At the r²SCAN and r²SCAN+rVV10 level, hexagonal barium iodide shows an ε∞ of 4.14, a phonon contribution to the static permittivity of 7.05, a refractive index (RI) of 2.04, a double refraction of 0.031, a reflectivity below the band gap of 0.116 and an electronic part of the polarisability (αel) of 15.2 Å³ per formula unit.
At the r2SCAN meta-GGA level, NbLi₅O₅ (space group No. 15) shows an energy above the convex hull of 32 meV/atom, an atomization energy per atom of 5.02 eV/atom and a density ρ of 3.05 g/cm3.
At the r²SCAN + spin-orbit coupling level, mobile holes (h⁺) in Ga₂SrAs₂ (space group No. 10) (remark: The undoped crystal's own electrons and holes change the coefficient by 10 μV/K or more up to 10¹⁹ per cm³ at 900 K, and the second set's often at heavier doping and lower temperature too. Those values hang on the gap, and on giving electrons and holes the same relaxation time. r2SCAN usually makes a gap too narrow. HSE06 gives these bands a gap of 0.83 eV) shows a maximum power factor per unit relaxation time (PF/τ) at 300 K of 4.1 ×10¹⁰ W/(m K² s), a maximum power factor per unit relaxation time (PF/τ) at 600 K of 9.0 ×10¹⁰ W/(m K² s) and a maximum power factor per unit relaxation time (PF/τ) at 900 K of 13 ×10¹⁰ W/(m K² s).
At the r2SCAN meta-GGA level, In₂GeTe₄ (space group No. 82) shows an ordinary refractive index of 3.287 and a refractive index nc (E ∥ c) of 3.299.
At the r²SCAN + spin-orbit coupling level, silver plumbite (space group No. 15) shows an electrical conductivity per relaxation time σ/τ of the undoped material in its most conductive direction at 900 K of 0.00093 ×10¹⁸ per Ω m s, an undoped σ/τ along the second-best conducting axis at 900 K of 0.00072 ×10¹⁸ per Ω m s and a σ/τ (no doping, third principal direction, T = 900 K) of 0.00070 ×10¹⁸ per Ω m s.
According to r2SCAN meta-GGA, BaMo3Se3 (space group P63/m) has a vibrational contribution to the free energy at 50 K of 29 meV/atom, a vibrational contribution to the free energy at 100 K of 25 meV/atom, a vibrational contribution to the free energy at 200 K of 5 meV/atom, a vibrational contribution to the free energy at 298 K of -26 meV/atom, a vibrational contribution to the free energy at 600 K of -164 meV/atom and a vibrational contribution to the free energy at 1000 K of -407 meV/atom.
According to r2SCAN meta-GGA, In₄Ni₂CaSr (space group No. 38) has a ħω_max of 24 meV.
According to r2SCAN meta-GGA, CaSi₇N₁₀ (space group No. 7) (remark: signs depend on the cell's orientation) has a piezoelectric constant d11 of -1.0 pC/N, a piezoelectric constant d12 of 1.2 pC/N, a piezoelectric constant d13 of 1.0 pC/N, a piezoelectric constant d15 of 3.4 pC/N, a piezoelectric constant d24 of -0.9 pC/N and a piezoelectric constant d26 of 1.2 pC/N.